| compound | symmetry | functional | average electron effective mass [m0] |
|---|---|---|---|
| CsP2IO8 | C2/m, #12 | r²SCAN | 1.10 |